Zr4Rh4Sb3As (P-43m) by PBEsol → cell volume per atom 19.9 Å³ per atom
AuSe6Br2 (P-1) by r2SCAN (remark: doubtful: the average over energy may be far from the value at the Fermi level itself, and can even change the other way) → density of states within about 0.4 eV of the Fermi energy 0.291 states/eV per atom
FePtPdNi5 (Amm2), substitutional Au impurity at the Pt site, site fraction 1/4 by PBEsol → unit cell dimension a 3.588 Å, b 7.193 Å, unit cell dimension c 7.316 Å, average distance from the dopant site to its 12 nearest neighbors 2.608 Å, volumetric strain based on volume per atom 0.412 %
ilmenite-type ZnGeO3, substitutional Rh impurity at the Ge site, site fraction 1/8 by r2SCAN → unit cell dimension a 4.991 Å, unit cell dimension c 13.84 Å, average distance from the dopant site to its 6 nearest neighbors 1.990 Å, volumetric strain based on volume per atom 0.875 %
GeO, two-dimensional structure by LAK → VBM depth below vacuum 5.92 eV
Cd5SSe4 (I-4), (100)-oriented surface, thickness t = 4.8 Å by HISS → VBM depth below vacuum 6.88 eV
Pd2Al (Pnma), (001)-oriented surface, thickness t = 7.8 Å by LDA → workfunction 4.81 eV
Hf6BGe2 (P31m) by rev-vdW-DF2 → density of states within about 0.4 eV of the Fermi energy 0.684 states/eV per atom
HgB2C8N8 (P-3m1), two-dimensional structure, 1 ML by MACE-MPA-0+D3(BJ) (machine-learned potential) → cleavage energy Ecl 0.56 J m-2
AgNCO (P21/m), substitutional Re impurity at the Ag site, site fraction 1/8 by r2SCAN+rVV10 → unit cell dimension a 3.254 Å, b 6.072 Å, unit cell dimension c 5.825 Å, average distance from the dopant site to its 2 nearest neighbors 1.982 Å, volumetric strain based on volume per atom 2.437 %
Nb2Ru (P-3m1), (10-10)-oriented surface, thickness t = 3.9 Å by AM05 → computed energy band gap 0.00 eV
YbMgGe (Pnma), (100) surface, 10.8 Å film by SevenNet-l3i5 (machine-learned potential) → γ_surf 0.67 J m-2